Calculated properties

With r²SCAN, we obtain for Al3Ni4Ge in No. 166 a volume of 12 Å³ per atom.
Calculations on TlLa3O in No. 221 with r²SCAN yield a bulk modulus of 71 GPa.